DFT results

DFT (PBEsol) gives HfO₂ (Pca2₁) doped with Te at 12.5% of the cation sublattice (unstressed, one Hf₂₈Te₄O₆₄ SQS, uniform polarization inversion, SA-type oxygen displacement across the cation planes, Pbcm structure on the path) (remark: not checked against measurements) a polarization switching barrier of 176.1 meV per formula unit, an energy difference between the reversed and initial states at fixed dopant positions of -0.6 meV per formula unit and a P_sp (half the switching charge along c) of 75.0 μC/cm².

r2SCAN meta-GGA gives Ga on Si's site next to interstitial H in diamond cubic Si (Fd-3m) (charge 0, Cs symmetry, atom: the defect's H, with 1 Si and 1 Ga as neighbours) an Einstein frequency along the stiffest axis (all other atoms fixed) of 2249 cm⁻¹, an Einstein wavenumber along the intermediate principal axis (all other atoms fixed) of 418 cm⁻¹ and an Einstein-oscillator wavenumber ν̃_E for one atom vibrating along its axis of smallest force constant in an otherwise rigid lattice of 289 cm⁻¹.

HSE06 (relaxed in HSE06) + transition-state theory with r2SCAN prefactors predicts that an interstitial H2 molecule in amorphous In-Ga-Zn oxide (In:Ga:Zn = 5:1:6) (mean over sites beside voids) (remark: a learned potential made the glass; not checked against measurements) has a log10 of the per-second rate, lowest barrier, for H₂ → metal-site H + hydroxyl at charge 0 and 100 °C of 7.4, a log10 of the per-second rate, lowest barrier, for H₂ → metal-site H + hydroxyl at charge 0 and 250 °C of 8.8 and a log10 of the per-second rate, lowest barrier, for H₂ → metal-site H + hydroxyl at charge 0 and 400 °C of 9.5.

PBEsol ΔSCF on r2SCAN+rVV10 geometries predicts that a surface Ga atom (bonded to 3 O, and to O of the adsorbate; 0.1 Å above the adsorbate-free surface's top heavy atom) beside reacted acetylacetone (enol) (split into C5H7O2 (on Ga) and H (on O)) on adsorbate-free β-Ga₂O₃(010) (adsorption density 0.73 nm⁻²) (remark: its lab check passed, but had no case like this; the surface is metastable, as it has a lower form; other products may be lower) has a Ga 2p3/2 core-level shift with respect to the substrate line of 0.70 eV.

DFT (PBEsol) gives wurtzite Al0.75Sc0.25N with Y on 8.33% of the cation sites ((0001) film at +1% biaxial strain, one quasi-random Al32Sc12Y4N48 cell, lowest unconstrained path found for polarization reversal in 48 formula units) (remark: not checked against measurements) a polarization switching barrier of 56.0 meV per formula unit.

optB88-vdW//rev-vdW-DF2 predicts that the elementary step CH₃CH₂CH₂CH₂* → CH₃CH₂CH₂CH* + H* at the Al/Sc-terminated (111) surface of Al₃Sc (remark: the same calculation in rev-vdW-DF2 missed its lab check) has a forward barrier E_a,fwd, referenced to the adsorbed reactant of 0.94 eV.

transition-state theory on rev-vdW-DF2//r2SCAN+rVV10 predicts that the reaction N-H* + SiMe2(nOct)(NMe2) → N-SiMe2(nOct)* + HNMe2 (SiMe2(nOct)(NMe2) = (dimethylamino)dimethyl(octyl)silane) on amorphous Si₃N₄ with 4.3×10¹⁴ cm⁻² NH₂ and 4.3×10¹⁴ cm⁻² NH (lateral cell area 2.33 nm², under 10 Pa of gas) (remark: this method missed its lab check on sticking probabilities; its edge-sharing tetrahedra may be unusually reactive; one patch of a glass that a learned potential made; the slab has a lower form) has an Arrhenius activation energy of the reaction from the adsorbed state at 250 °C of 1.42 eV, a lg(k/s⁻¹) for the reaction starting from the adsorbed state, 250 °C of -2.5, a log10 of the reverse rate constant in s⁻¹ at 250 °C of -4.3 and a log10 γ (γ = reaction probability per collision) at 250 °C of -14.4.

transition-state theory on optB88-vdW//r2SCAN+rVV10 predicts that MoCl5 adsorbed on a full inhibitor layer of (dimethylamino)trimethylsilane (bound by SiMe3(NMe2) → SiC5H14N* + ½ H2; 2.0 per nm²) on bare Mo(110) surface (1.54 nm² supercell) (remark: not checked against measurements; the inhibitors move aside, over an unknown barrier; with estimated vibrations) has an Arrhenius desorption activation energy of the intact molecule at 400 °C of 3.00 eV, a log10(k_des/s⁻¹) for molecular desorption at 250 °C of -10.9, a log10(k_des/s⁻¹) for molecular desorption at 400 °C of -4.4 and a log10(k_des/s⁻¹) for molecular desorption at 550 °C of -0.4.

r2SCAN meta-GGA gives a Ga atom (bonded to 4 O; 3.72 Å from the defect) at an O vacancy holding two H (charge 0; as two H on metals; the missing O was bonded to 1 In, 1 Ga and 2 Zn; nearest metals Ga at 1.9 Å, Zn at 2.1 Å, Zn at 3.1 Å, In at 3.3 Å and In at 3.4 Å) in amorphous InGaZnO4 (cooled at 270 K/ps) (remark: such values missed their lab check; a learned potential made the glass; includes a lasting rearrangement of the glass) a ⁷¹Ga quadrupolar coupling constant C_Q of 22.0 MHz and a η (EFG) of 0.37.

HSE06 on r2SCAN geometries gives an O atom (bonded to 4 In at 2.17 to 2.27 Å) in In₂O₃ (amorphous) (undefected host, quenched structure no. 1) (remark: such values missed their lab check; a learned potential made the glass) an oxygen-17 quadrupolar coupling C_Q of 4.23 MHz.

B2GP-PLYP-D3(BJ)//ωB97X-D3(BJ) gives the gas-phase ion-pair formation e⁻ + CoH(chd) → Co(chd)⁺ + H⁻ + e⁻ (chd: 1,3-cyclohexadiene) (remark: not checked against measurements; spin-contaminated) a thermochemical threshold E_th(0 K) of 7.74 eV.

optB88-vdW//rev-vdW-DF2 predicts that the reaction SiH4* → SiH3* + H* on Ni/Si-terminated NiSi(111) precovered with 1.9 (Cp) per nm² (surface cell area 1.54 nm²) (remark: the same calculation in rev-vdW-DF2 missed its lab check on clean surfaces' barriers; the surface itself rearranges; the clean surface's cell may differ in width; the clean surface's value is doubtful; it binds differently on the clean surface) has a TS energy shift, covered minus clean surface, gas-referenced of -0.16 eV.